Computed values

Q: What does DFT-HSE06 give for a neutral Ga-site vacancy (V_Ga) (site 2 of 5) in AlAsGa₅N₅ (space group P3m1) (48-atom host supercell)?
A: The net spin moment of the cell is 1 μB and the largest spin moment on one atom is 0.253 μB.

Task: estimate the HSE03+SOC result for a (001) slab of Au₃Cu₂ (space group C2/m) (slab thickness = 13.4 Å).
Answer: calculated band gap 0.00 eV

Q: What does rVV10 give for BiHO₆Se₂ (space group Cc)?
A: The volume is 15.0 Å³ per atom.

Q: What does rev-vdW-DF2 give for neutral antisite Pd on the Ti sublattice (Pd_Ti) in IrPdTi₆ (space group Pm3̄) (32-atom host supercell)?
A: The density of states within about 0.4 eV of the Fermi level is 1.267 states/eV per atom.

Q: What does mBEEF give for VHf4TaC6 (space group P1)?
A: The density of states within about 0.4 eV of the Fermi level is 0.305 states/eV per atom.

Task: estimate the r²SCAN+D3(BJ) result for a substitutional S impurity at the N site (S_N) (site 2 of 5) in Ga₃N₅Sr₃ (space group P1̄) (sublattice concentration 1/20).
Answer: calculated widest gap near the Fermi level 1.790 eV and calculated gap between filled and empty levels 0.000 eV

Q: What does r²SCAN0 give for W substituting for Li in LiNbO2 (space group P63/mmc) (1 in 8)?
A: The net spin moment of the cell is 1 μB and the largest spin moment on one atom is 1.296 μB.

Task: estimate the HSE12 result for Li₂Na₂O₄Sn (space group P1̄).
Answer: median energy of the optical transitions 11.11 eV

Task: estimate the rVV10 result for the (11-20) surface of Ni2AuInSb (space group P3m1) (8.5 Å film).
Answer: density of states within about 0.2 eV of the Fermi level 0.557 states/eV per atom

Q: What does HSE06+D3(BJ) give for neutral antisite Te on the Se sublattice (Te_Se) (site 2 of 5) in ordered In₀.₅Ga₀.₅Se₀.₆₂₅Te₀.₃₇₅ (space group Pm) (supercell size: 32 atoms, reference: pure elements) (remark: doubtful: it includes the strain energy of another functional's geometry)?
A: The defect formation energy is 0.42 eV.

Task: estimate the r²SCAN+rVV10 result for a two-dimensional crystal of MoTe₂ (space group P6̄m2) (1 layer thick).
Answer: ionization potential 5.07 eV
As measured, MoTe2 (P63/mmc) has an ionisation energy of 4.9 eV ((0001) face, photoemission).

Task: estimate the DFT-HSE06 result for ordered PbS₀.₆₂₅Se₀.₃₇₅ (space group Cm).
Answer: calculated widest gap near the Fermi level 0.825 eV and calculated gap between filled and empty levels 0.825 eV